Computed values

formula  case  functional  remark  impurity segregation energy at its preferred segregation site, relative to its preferred site in bulk iridium (negative if bound) [eV]
Cl in fcc Ir (at the Σ5 (001) twist GB)  1.35 solute atoms/nm²  RPBE  the same calculation in r2SCAN missed its lab check  -1.84